DFT results

Crystal & Space group & System & Method & Result \\
\hline
Pb7S4Se3 & Cm, no. 8 & substitutional Sb impurity at the Pb site (site 7 of 7), 1 out of 21 & r2SCAN & a-axis lattice constant 7.392 Å; lattice parameter b 4.305 Å; length of lattice vector c 24.71 Å; mean dopant-site bond length (CN = 6) 2.901 Å; change in cell volume per atom 0.466 % \\
GaAlNb6C2 & Amm2, no. 38 & - & r2SCAN & Al–neighbour distance averaged over the 8 closest atoms 2.734 Å \\